Computed values

[DFT (PBEsol)] epsilon-Ag3Sn (Pmmn), (100) surface, 9.8 Å film: electron work function = 4.48 eV